{"formula": "amorphous Al₂O₃ capped with amorphous HfO₂", "case": "O atom (bonded to 1 Al at 1.74 Å and 2 Hf at 2.09 to 2.32 Å; 2.6 Å from the defect's centre; 1.0 Å into the amorphous HfO2 from the interface) at an O vacancy with added H (charge -1; 0.3 Å into the amorphous HfO2 from the interface) in a stack", "xc": "PBEsol ΔSCF on HSE06 geometries", "remark": "atoms' shifts narrowly missed their lab check; one small model of the interface; includes a wider rearrangement of the stack", "O 1s CLS vs. mean BE inside defect-free a-HfO₂ [eV]": 0.11, "initial-state O 1s CLS vs. the mean line of the defect-free a-HfO₂ interior [eV]": -0.21, "final-state shift ΔEFS(O 1s) vs. the mean line inside a-HfO₂ without the defect [eV]": 0.32}
{"formula": "silicon-I", "case": "substitutional germanium dopant paired with interstitial carbon (Ge_Si–Cᵢ), net spin 1 μB at charge +1 and 0 μB at charge 0", "xc": "DD-r2SCAN + one-dimensional multiphonon theory with HSE06 coupling", "remark": "other routes probably dominate; such values missed their lab check badly, and real capture can be far faster", "direct NMP electron capture cross section, 300 K, charge state +1 [cm²]": 6.7e-24}
{"formula": "Al/Ir(100) (single adatom)", "xc": "transition-state theory on PBEsol with r2SCAN+rVV10's prefactor", "remark": "the same calculation in r2SCAN+rVV10 missed its lab check on barriers; the prefactor is assumed, and may be tenfold off", "per-path rate constant for adatom exchange with a surface atom at 25 °C [s⁻¹]": 4.2e-16, "per-path rate constant for adatom exchange with a surface atom at 100 °C [s⁻¹]": 2e-10, "per-path rate constant for adatom exchange with a surface atom at 250 °C [s⁻¹]": 0.00062, "per-path rate constant for adatom exchange with a surface atom at 400 °C [s⁻¹]": 2.5}
{"formula": "MoCl5 adsorbed on Mo(321) precovered with 16.2 B per nm²", "case": "1.11 nm² cell", "xc": "r2SCAN+rVV10//rev-vdW-DF2", "remark": "the same calculation in rev-vdW-DF2 missed its lab check on clean surfaces; it may split as it lands; the search may have missed a lower arrangement of the layer", "adsorption energy (negative values indicate binding) [eV]": -4.28}